{"compound": "Pt3Co", "space_group": "Pm-3m", "system": "ferromagnetic alignment", "method": "MS0", "density of states within about 0.4 eV of the Fermi level [states/eV per atom]": 1.252, "spin polarisation near the Fermi level [%]": -47.26, "largest spin moment on one atom [μB]": 2.229, "experiment": "Pt3Co (Cu3Au type, Pm-3m): ordered moment = 1.64 μB (for Co, atomically ordered)"}
{"compound": "AlGa2BN4", "space_group": "P-6m2", "method": "RPA@r2SCAN", "formation energy [eV per atom]": -0.31}
{"compound": "CdSiSbAs", "space_group": "I212121", "method": "MACE-MPA-0 (machine-learned potential)", "formation energy [eV per atom]": -0.02}
{"compound": "Ga3W2", "space_group": "P-1", "method": "r2SCAN-L", "volume [Å³ per atom]": 15.3}
{"compound": "Mn2Ir", "space_group": "Fd-3m", "method": "optB88-vdW", "density of states within about 0.2 eV of the Fermi level [states/eV per atom]": 1.341, "spin polarisation near the Fermi level [%]": 40.73, "largest spin moment on one atom [μB]": 0.841}
{"compound": "cubic strontium molybdate(IV)", "method": "PBEsol+DMFT", "largest lasting moment of a d shell in the paramagnet [μB]": 0.521, "largest instantaneous moment of a d shell [μB]": 1.769, "mass enhancement of the quasiparticles": 1.535}
{"compound": "NaAs4N3O6", "space_group": "P6/mmm", "method": "DD-r2SCANH", "calculated smallest direct gap [eV]": 5.595, "median energy of the optical transitions [eV]": 9.818}
{"compound": "Al5Cu4Mn", "space_group": "P4/mmm", "system": "(100) plane strained biaxially by -2.25%", "method": "r²SCAN", "density of states within about 0.2 eV of the Fermi level [states/eV per atom]": 0.295, "spin polarisation near the Fermi level [%]": -2.03, "largest spin moment on one atom [μB]": 2.323}
{"compound": "TlNa2PS4", "space_group": "I-42m", "method": "SevenNet-l3i5 (machine-learned potential)", "lowest optical phonon at the zone centre (negative if imaginary) [cm⁻¹]": 27.56}
{"compound": "MgAl2O4 spinel", "space_group": "Fd-3m", "system": "+1.5% uniaxial strain along [111], other dimensions held", "method": "r²SCAN", "remark": "doubtful: the k-mesh, or the interpolation on it, may be too coarse", "onset of strong absorption (10 per μm) [eV]": 6.571}
{"compound": "HgKSe", "space_group": "C2/m", "method": "PBEsol", "hole mass (harmonic mean over directions) [m_e]": 1.058, "shear modulus (Hill average) [GPa]": 9.15, "Young's modulus (Hill average) [GPa]": 24.56, "Poisson's ratio (Hill average)": 0.343, "longitudinal speed of sound in a polycrystal [km/s]": 2.557}
{"compound": "MgCd6ZnS8", "space_group": "P-42m", "system": "at 4 GPa", "method": "r²SCAN", "hole mass (harmonic mean over directions) [m_e]": 0.434}